First-principles data

ordered Ga0.25In0.75N [P-43m] by SevenNet-l3i5 (machine-learned potential) → softest optical mode frequency at q = 0 (negative if unstable) 116.9 cm⁻¹
Si8CGe7 [Amm2], +1% uniaxial strain along [100] by DFT-LDA → DOS within ~0.4 eV of EF 0.071 states/eV per atom
HfZrV2O8 [C222] by CHGNet 0.3.0 (machine-learned potential) → average volume per atom 13.1 Å3/atom
Be2YN2Cl [P-6m2] by SevenNet-l3i5+D3(BJ) (machine-learned potential) → heat of formation -1.09 eV/atom
Fe3CoNi2 [P4/mmm] by DFT (PBEsol) (remark: doubtful: it includes the strain energy of another functional's geometry) → heat of formation 0.00 eV/atom
CrPtAs [P-62m], on the lattice of CrNiAs by DFT-LDA → DOS within ~0.2 eV of EF 0.472 states/eV per atom, spin polarization ratio near the Fermi energy 55.16 %, largest on-site spin moment 2.901 Bohr magnetons
Na4AgAlSn2 [C2/m] by DFT (PBEsol) (remark: doubtful) → DOS within ~0.2 eV of EF 0.155 states/eV per atom
NiSi2 [Fm-3m], +1% biaxial strain in the (111) plane by SevenNet-l3i5 (machine-learned potential) → strain-induced change in total energy 1.005 meV atom⁻¹, average in-plane stress (tensile positive) 1.231 GPa
NaMnVF6 [P42nm] by HSE06 hybrid DFT → magnetization M 0.78 μB/atom
H [I4/mmm], +2.4% uniaxial strain along [001] by PET-MAD-S 1.6+D3(BJ) (machine-learned potential) → average volume per atom 13.9 Å3/atom
CO2 [P6222] by r2SCAN+D3(BJ) → average electron effective mass 1.22 m_0
Zr2PtS2Se4 [P3m1] by rev-vdW-DF2 → heat of formation -1.10 eV/atom